Calculated properties

We ran r2SCAN+rVV10 on the ligand transfer F* + SnCl4 → Cl* + SnFCl3, which hands Cl to a top Si atom (originally bonded to 3 O and 1 F) on α-cristobalite SiO2(101) with 4.9 F per nm² (1.63 nm² cell) and found that its length of the newly formed Cl-Si bond in the product is 2.01 Å.